Computed values

compound & symmetry & case & method & remark & result \\
\hline
GaTiSi & Cmcm & - & DFT-HSE06 & - & volume 15 A^3/atom \\
H$_{5}$NCl$_{2}$ & Imm2 & P = 4 GPa & HSE06+D3 & without LO-TO splitting & highest Γ-point phonon frequency 3312 cm-1 \\
YRbS$_{2}$ & P$\bar{3}$m1 & - & PET-OMAD-S (machine-learned potential) & - & heat of formation -1.9 eV per atom \\
Al$_{3}$P$_{2}$As & P3m1 & - & DFT-r2SCAN & - & lattice parameter along the a axis 3.917 Å; c 9.595 Å; theoretical density 2.837 g/cm³; average nearest-neighbor distance 2.382 Å; minimum first-shell distance around As 2.422 Å; distance from As to its farthest first-shell neighbor 2.452 Å \\
GaSn$_{2}$CuO$_{4}$ & C2/m & - & HSE12s & - & electron effective mass m* 0.64 m₀ \\
La$_{2}$SrS$_{2}$H$_{4}$ & I4/mmm & with the lattice vectors of SrAc$_{2}$S$_{2}$H$_{4}$ & DFT-r2SCAN & - & calculated lowest direct bandgap 2.109 eV \\
TaAu & P4/nmm & on the lattice of TaPt & DFT-r2SCAN & without LO-TO splitting & highest Γ-point phonon frequency 160 cm-1 \\
Au$_{2}$ScBa & P4/mmm & - & DFT-PBEsol & - & calculated band gap E$_{g}$ 0.0 eV \\
Mg$_{4}$CsSb$_{3}$ & P4/mmm & - & rSCAN & - & hole effective mass (harmonic mean over directions) 0.741 m₀ \\
TaNbPt2Pd8 & C2/m & +4.5% uniaxial strain along [100], other dimensions held & r2SCAN+SOC & - & electronic density of states near the Fermi level (within about 0.4 eV) 0.601 states/eV per atom \\
CsAcSe2 & P63/mmc & - & DD-r2SCANH & - & calculated band gap E$_{g}$ 4.1 eV \\
Hf2MnAu & P4/mmm & - & DFT-r2SCAN & - & min. optical phonon freq. at Γ (imag. as negative) 86.33 cm-1 \\
RhAuZr & I4mm & - & MS-B86bl & - & electronic density of states near the Fermi level (within about 0.2 eV) 0.631 states/eV per atom; mean magnitude of the group velocity on the Fermi surface 2.934 10⁵ m/s \\
MgTiRhAl & F-43m & - & LDA (VWN) & - & electron effective mass m* 1.28 m₀ \\
MoFr$_{2}$OCl$_{5}$ & I4mm & - & DFT-r2SCAN & - & electron effective mass m* 2.25 m₀ \\
Au$_{2}$TiNb$_{2}$ & I4/mmm & - & r2SCAN-L & - & volume 18 A^3/atom \\